Simulation summary

rutile tin dioxide (P4_2/mnm), Mn(Sn) center, charge 0, spin 3/2, about D2h symmetry, nucleus: Mn with 6 O at 1.94 to 1.96 Å, part of the defect and with the most spin by HSE (remark: not checked against measurements) → ⁵⁵Mn NQCC (eQV_zz/h) -7.71 MHz, EFG asymmetry parameter η 0.83
zinc-blende gallium phosphide, Mn(Ga) center, charge 0, spin 2, about C3v symmetry, nucleus: Mn with 4 P at 2.40 to 2.42 Å, part of the defect and with the most spin by PBEsol on HSE06 geometries (remark: not checked against measurements; rough, as it's sensitive to the k-mesh) → ⁵⁵Mn NQCC (eQV_zz/h) 38.3 MHz
wurtzite gallium nitride (P6_3mc), Si(Ga)-Mn(Ga) associate, charge +1, spin 2, about Cs symmetry, nucleus: Mn with 4 N at 1.94 to 2.09 Å, part of the defect and with the most spin by HSE (remark: not checked against measurements) → ⁵⁵Mn NQCC (eQV_zz/h) 49.4 MHz, EFG asymmetry parameter η 0.49